initially bare amorphous InGaZnO4, after adsorbing 12.0 HF per nm², removal of one surface atom as ZnF2(g), 1.16 nm² cell
functional: HSE06//r²SCAN+rVV10
remark: not checked against measurements; a rebuilt layer, which a real surface needn't reach; an upper bound; one patch of a glass that a learned potential made
ΔE_removal at the most favorable site found, with any ligands drawn from the surface: 2.63 eV

a 4-layer stack of InSe in AbbA BccB CbbC BaaB stacking, sites lettered from the bottom, anions in capitals
functional: HSE06-D3(BJ) on r²SCAN+rVV10 geometries
remark: not checked against measurements
potential step ΔV (upper minus lower vacuum): 1.0 mV
2D polarization P_z (+z upward, normal to the layers): 0.009 pC/m

Si(100)-(2×1), with one NH2 and one H on each dimer, and every NH2 on the same side of the row, reaction BuSH → SBu* + H* (by S-H scission, opening one of the surface's Si-Si bonds; BuSH = butanethiol), 1.18 nm² cell, gas at 10 Pa
functional: transition-state theory on HSE06-D3(BJ)//r²SCAN+rVV10
remark: r2SCAN+rVV10 missed its lab check on sticking probabilities; with estimated vibrations
log10 of the rate constant from the adsorbed state in s⁻¹ at 250 °C: -5.3

HF(a) → F(a) + H(a) dissociation step on the Si-terminated TaSi2(10-12) facet
functional: RPBE//rev-vdW-DF2
forward activation barrier from the adsorbed reactant: 0.40 eV
transition-state energy referenced to the vapor-phase reactant: 0.33 eV

cyclo[C(CH2CH3)(O)CHCCHCH](ads) on Rh(211)
functional: rev-vdW-DF2
remark: this method missed its lab check
ΔE_form with CH4, H2O and H2 gases as the energy reference: 6.23 eV

H elimination from adsorbed cyclo[CH(CH2CH3)CH2CH2CH2CH2] to adsorbed cyclo[C(CH2CH3)CH2CH2CH2CH2] plus adsorbed H on the Al-terminated RuAl(100) surface
functional: rev-vdW-DF2
C-H bond length in the transition state (breaking bond): 1.58 Å
ν_imag of the transition state (magnitude, slab frozen): 1269 1/cm
net Bader charge of the adsorbate at the transition state: -0.74 e
zero-point energy correction to the forward activation energy: -0.17 eV

amorphous In-Ga-Zn oxide (In:Ga:Zn = 4:1:1), In atom (neighbours O at 2.05, 2.14, 2.16 and 2.25 Å; nearest metal In at 3.38 Å; 1.98 Å from the defect) at an O vacancy (charge +1; the missing O was bonded to 2 In and 1 Ga; nearest metals In at 1.9 Å, In at 2.0 Å, Ga at 2.8 Å, In at 3.2 Å and In at 4.0 Å)
functional: HSE06 on r²SCAN geometries
remark: not checked against measurements; a learned potential made the glass; it may ionize in a larger cell; this method's Ga and In couplings were 30 to 70% too small in two measured radicals; the isotropic part lacks core polarization; this form is never the stable one in HSE06
isotropic part of the ¹¹⁵In hyperfine tensor: 1617 MHz
principal value of A(¹¹⁵In) with the smallest magnitude: 1561 MHz
¹¹⁵In hyperfine coupling tensor principal component (intermediate in magnitude): 1563 MHz
largest-magnitude principal value of the ¹¹⁵In hyperfine tensor: 1726 MHz

gaseous Cr(hfac)3, hfac: hexafluoroacetylacetonato
functional: PBE0-D3(BJ)
R(Cr-O), central atom-ligand: 1.969 Å
intrinsic atomic orbital charge on the central Cr: 1.52 e
q_Bader(Cr), central atom: 1.97 e

pristine ruthenium (0001) substrate, surface Ru atom (bonded to 9 Ru, and to Ru of the adsorbate; level with the adsorbate-free surface's top heavy atom; one of 2 alike) beside reacted (benzene)(1,3-cyclohexadiene)ruthenium (split into C12H13Ru (on Ru) and H (on Ru)), coverage 0.99 per nm²
functional: RPBE ΔSCF on r²SCAN+rVV10 geometries
remark: its lab check passed, but had no case like this; other products may be lower
Ru 3d5/2 binding energy (referenced to the Fermi level, calibrated to one measured line): 279.66 eV
ruthenium 3d5/2 core-electron binding energy shift (ΔCEBE) from the same level in the substrate: -0.34 eV

MoCl3 adsorbate on the silicon-terminated (112) face of tetragonal-phase MoSi2
functional: detailed balance with unit sticking on RPBE//rev-vdW-DF2
remark: the same calculation in rev-vdW-DF2 missed its lab check on binding energies; some starts fell apart, so it may be short-lived
log10 of the desorption rate constant in s⁻¹ at 200 °C: -17.7
log10 of the desorption rate constant in s⁻¹ at 300 °C: -11.4
log10 of the desorption rate constant in s⁻¹ at 400 °C: -7.1

clean (110) surface of molybdenum, reaction MoO2Cl2 → MoO2Cl* + Cl* at a full inhibitor layer of thiophene (bound by thiophene → C4H4S*; 2.6 per nm²), less one molecule per cell,, 1.54 nm² cell
functional: r²SCAN+rVV10
remark: not checked against measurements
ΔE_rxn (separated reactants → adsorbed products): -4.98 eV

polar orthorhombic (Pca21) ZrO2 with Ti on 9.38% of the cation sites, stress-free, one quasi-random Zr29Ti3O64 cell, single domain, axis 1 the long one and 3 along the polarization as counted from fluorite
functional: LDA
remark: not checked against measurements
piezoelectric coefficient d33: -4.8 pm/V
piezoelectric coefficient d31: -6.1 pm/V
piezoelectric coefficient d32: -3.3 pm/V
piezoelectric coefficient d15: -6.0 pm/V
piezoelectric coefficient d24: 9.0 pm/V
d33,f (clamped film, along c): -7.35 pm/V

the gas-phase ion-pair formation e⁻ + MoMeCl5 → MoCl5⁻ + CH3⁺ + e⁻
functional: PBE0-D3(BJ)//ωB97X-D3(BJ)
remark: not checked against measurements
thermodynamic energy threshold E_thr at 0 K: 6.29 eV

AlCl2I on Al/Co-terminated CoAl(110)
functional: RPBE//rev-vdW-DF2
remark: the same calculation in rev-vdW-DF2 missed its lab check on binding energies; a pose with a barely broken bond is lower; some starts fell apart, so it may be short-lived
Gibbs free energy change on adsorption (harmonic) at 200 °C and 10 Pa: -0.07 eV
Gibbs free energy change on adsorption (harmonic) at 300 °C and 10 Pa: 0.18 eV
Gibbs free energy change on adsorption (harmonic) at 400 °C and 10 Pa: 0.44 eV

antifluorite diiridium phosphide
functional: r²SCAN+rVV10//rev-vdW-DF2
remark: not checked against measurements
harmonic formation enthalpy at 298 K relative to solid Ir and black P: -0.459 eV per atom

gallium nitride (GaN), F interstitial (F_i), charge 0, spin 1/2, about Cs symmetry, nucleus: Ga with 1 F at 1.87 Å and 3 N at 1.90 to 1.92 Å, 3.03 Å from the atom with the most spin
functional: HSE06
remark: this charge is never the stable one; the isotropic part lacks core polarization
Fermi contact term for ⁶⁹Ga: -5.41 MHz
⁶⁹Ga anisotropic hyperfine parameter b (A∥ = a + 2b): 0.23 MHz

reaction SiFBrI2(g) + e⁻ → SiFBrI⁺(g) + I(g) + 2e⁻
functional: B2GP-PLYP-D3(BJ)//ωB97X-D3(BJ)
remark: not checked against measurements
thermodynamic energy threshold E_thr at 0 K: 10.71 eV

amorphous Ga-Zn oxide (Ga:Zn = 1:5), O atom (bonded to 4 Zn; 3.23 Å from the defect) at an O vacancy (charge +2; the missing O was bonded to 4 Zn; nearest metals Zn at 2.4 Å, Zn at 2.5 Å, Zn at 2.5 Å, Zn at 2.7 Å and Zn at 3.6 Å)
functional: r2SCAN
remark: such values missed their lab check; a learned potential made the glass
oxygen-17 quadrupolar coupling C_Q: 1.27 MHz
η (EFG): 0.78

SnS-type SnSe monolayer, at -2% strain along the armchair axis with the other axis held, uniform polarization reversal at fixed lattice
functional: r²SCAN+rVV10
remark: not checked against measurements
switching energy barrier: 37.33 meV per 4-atom cell

a-In–Ga–Zn–O with cation ratio In:Ga:Zn = 4:2:3, O atom (bonded to 2 In and 2 Zn; 2.94 Å from the defect) at interstitial H (charge -1; as a hydroxyl; nearest metals In at 2.4 Å, In at 2.5 Å, Ga at 2.9 Å, Ga at 2.9 Å and In at 3.1 Å)
functional: LAK on r²SCAN geometries
remark: such values missed their lab check; a learned potential made the glass; it may ionize in a larger cell; metals trap two of the electrons, and in HSE06 such forms are almost never as stable as charge +1; includes a lasting rearrangement of the glass; the sign means little, as η is near 1
oxygen-17 quadrupolar coupling C_Q: 1.61 MHz

cubic zirconium nitride (ZrN) (space group Fm-3m, no. 225), Al hopping between interstitial positions
functional: optB86b-vdW on r²SCAN geometries
remark: not checked against measurements
barrier to long-range 3D migration: 2.12 eV
solution energy at the highest saddle point, relative to bulk Al: 10.14 eV

Si-terminated C49 HfSi2(010) with a flat, clean surface, cut with its top layer 2.10 Å above the next (Hf) layer, primitive surface cell
functional: PBEsol+SOC + Boltzmann transport
remark: the same calculation in r2SCAN missed its lab check on pure metals
non-specularity 1 − p of electron scattering (0 if specular): 0.049
surface-scattering contribution to the resistivity–thickness product per surface, thick-film limit, averaged over current directions: 1.11 μΩ cm nm
dρ/d(1/t) per surface in the thick-film limit, J ∥ [001]: 0.13 μΩ cm nm
dρ/d(1/t) per surface in the thick-film limit, J ∥ [100]: 2.10 μΩ cm nm
non-specularity 1 − p of electron scattering, unrelaxed geometry (0 if specular): 0.038
excess resistivity × film thickness per surface, thick-film limit, assuming completely diffuse surface scattering: 22.69 μΩ cm nm

wurtzite AlN (space group P63mc), O on N's site
functional: r²SCAN with HSE06 band edges
remark: a charge may not be stable; a further charge may be stable; this method missed its lab check
highest stable defect charge state: 1 e
q_min (lowest stable charge state): -1 e

monoclinic ZrO2 (space group P21/c), vacancy of O next to a vacancy of O, charge +1, spin 1/2, on the O site with 4 Zr at a mean 2.21 Å and the O site with 3 Zr at a mean 2.09 Å, about C1 symmetry, nucleus: Zr with 7 O at 2.05 to 2.28 Å, 6.3 Å from the atom with the most spin
functional: PBEsol on HSE06 geometries
spin density integrated over the atom's Voronoi cell: 0.004 electrons